DFT results

At the MACE-MPA-0 (machine-learned potential) level, niobium phosphide (NbP) in I41md (+0.5% biaxial strain in the (001) plane) shows a frequency of the lowest Γ-point optical mode (negative values denote imaginary frequencies) of 136.1 cm⁻¹.
At the PET-OMat-S (machine-learned potential) level, CPb3 in P-4m2 shows a frequency of the lowest Γ-point optical mode (negative values denote imaginary frequencies) of 25.12 cm⁻¹.
At the PET-MAD-S 1.6 (machine-learned potential) level, ordered PtGe0.5Si0.5 in Pmc21 shows a frequency of the lowest Γ-point optical mode (negative values denote imaginary frequencies) of -31.22 cm⁻¹.
At the MACE-MPA-0 (machine-learned potential) level, HfTiSn2O8 in I-42m shows a frequency of the lowest Γ-point optical mode (negative values denote imaginary frequencies) of -105.1 cm⁻¹.
At the PET-OMat-S (machine-learned potential) level, a sheet of CdF2 (+1.6% uniaxial strain along a shortest lattice vector) shows a frequency of the lowest Γ-point optical mode (negative values denote imaginary frequencies) of 229.2 cm⁻¹.
According to PET-OMAD-S (machine-learned potential), Ti3PtAl4 in Pm has a frequency of the lowest Γ-point optical mode (negative values denote imaginary frequencies) of 100.2 cm⁻¹.
According to MACE-MPA-0 (machine-learned potential), ordered Zr0.375Hf0.125Ti0.5Si in Pmm2 has a frequency of the lowest Γ-point optical mode (negative values denote imaginary frequencies) of -49.04 cm⁻¹.
According to MACE-MPA-0+D3(BJ) (machine-learned potential), wurtzite cadmium selenide in P63mc (-1.5% uniaxial strain along [11-20]) has a frequency of the lowest Γ-point optical mode (negative values denote imaginary frequencies) of 28.78 cm⁻¹.